aluminum substituting for nickel at the Σ5 (210)[001] symmetric tilt grain boundary in fluorite NiSi$_{2}$ (most stable site, one solute atom per 1.30 nm²) was studied in r2SCAN, where its distance from the Al solute to the nearest Ni atom equals 2.33 Å, its distance from the Al solute to the nearest Si atom equals 2.40 Å, its q$_{Bader}$ of the Al solute equals 2.11 e and its Voronoi volume of the Al solute equals 14.5 Å³.